Calculated properties

| compound | case | theory | Zn–O(carboxyl) bond length [Å] | distance from the Zn center to the coordinated amine nitrogen [Å] | bond length from Zn to the ligand's thiol S [Å] | minimum Zn–O(H2O) bond distance [Å] | length of the longest zinc–water bond [Å] |
|---|---|---|---|---|---|---|---|
| [Zn(C$_{3}$H$_{5}$NO$_{2}$S)(H$_{2}$O)$_{2}$] in aqueous solution | distorted trigonal bipyramidal, singlet, ligand bound by 1 amine N, 1 carboxyl O and 1 thiol S; ligand, in any protonation state: L-cysteinate | B3LYP-D4/C-PCM with no outer waters | 2.141 | 2.160 | 2.318 | 2.110 | 2.137 |